DFT results

At the WC level, CsRbPdH4 (P-4n2) (remark: doubtful: it includes the strain energy of another functional's geometry) shows a formation energy per atom of -0.3 eV/atom. According to optB88-vdW, Si substituting for C in Y2CN2O2 (P63/mmc) (1 in 6) (remark: doubtful: it includes the strain energy of another functional's geometry) has an energy of substitution of 1.3 eV. According to HSE06, a neutral aluminum antisite on the arsenic site (Al_As) (next to 1 Al and 3 B) in Al₂As₄BGa (R3m) (simulation box of 32 atoms) (remark: doubtful: the moment doesn't fit the electron count, so bands are partly filled on this k-mesh) has a calculated highest occupied to lowest unoccupied eigenvalue gap of 0.000 eV, a net spin magnetic moment per cell of 1 Bohr magnetons and a largest atomic spin magnetic moment of 0.165 Bohr magnetons. At the SevenNet-0 (machine-learned potential) level, the (001) facet of AgRu₅Sc₆ (Immm) (6.7 Å thick film) shows a surface energy σ of 1.6 J m-2.